Calculated properties

HSE run on wurtzite AlN in P63mc, Mg on Al's site next to Zn on Al's site, in its lowest form at each charge (remark: not checked against measurements) finished: E(0/-) - E_VBM = 0.60 eV, dε(0/-1)/dP, referenced to the VBM = -2 meV/GPa, pressure coefficient of E_C − ε(0/-1) = 45 meV/GPa
HSE run on 4H-SiC in P63mc, C_Si–Sc_Si pair, lowest-energy configuration for each charge state (remark: its two charges lie on unlike sites or axes; not checked against measurements) finished: E(+/0) - E_VBM = 0.25 eV, dε(+1/0)/dP, referenced to the VBM = 29 meV/GPa, pressure coefficient of E_C − ε(+1/0) = -27 meV/GPa
r²SCAN run on monoclinic HfO2, Lu_Hf–S_O pair, lowest-energy configuration for each charge state (remark: not checked against measurements) finished: E(3+/+) - E_VBM = 0.93 eV, dε(+3/+1)/dP, referenced to the VBM = 17 meV/GPa, pressure coefficient of E_C − ε(+3/+1) = -11 meV/GPa
DD-RSH-CAM run on In3AlAs4 in P-43m, Pd_Al defect, alloy with ordered site occupancies (remark: spin-orbit coupling matters here, and is left out; less sure for a partly filled d or f shell) finished: E(+/0) - E_VBM = 0.24 eV, E_CBM - E(+/0) = 0.91 eV, E(0/-) - E_VBM = 0.60 eV, E_CBM - E(0/-) = 0.56 eV
HSE run on 2H-MoTe2, Fe_i defect (remark: a lower state may be missing; less sure for a partly filled d or f shell; a charge may not be stable; this method missed its lab check) finished: E(2+/+) - E_VBM = 0.15 eV, E_CBM - E(2+/+) = 1.06 eV, E(0/2-) - E_VBM = 0.96 eV, E_CBM - E(0/2-) = 0.25 eV
HSE run on ferroelectric LiNbO3 in R3c, Mn on Nb's site (remark: less sure for a partly filled d or f shell; a charge may not be stable; the host's gap is unsure; this method missed its lab check) finished: E(2+/+) - E_VBM = 1.17 eV, E_CBM - E(2+/+) = 3.96 eV, E(+/0) - E_VBM = 1.24 eV, E_CBM - E(+/0) = 3.89 eV, E(0/-) - E_VBM = 1.38 eV, E_CBM - E(0/-) = 3.75 eV
HSE06 on r²SCAN geometries run on interstitial Ni in amorphous GeO2, lowest-energy site per supercell, averaged over supercells (remark: not checked against measurements; a learned potential made the glass; charge or spin leaves the guest in some cells; this method may prefer other sites; inside a band) finished: E(3+/2+) - E_VBM = -0.57 eV
PBEsol on r²SCAN geometries run on an extra Ni atom in silicon-rich hydrogenated amorphous silicon nitride (SiN:H) with 13% H, mean over cells' lowest sites (remark: not checked against measurements; the glass is a bond-switching model; charge or spin leaves the guest in some cells) finished: E(0/-) - E_VBM = 1.85 eV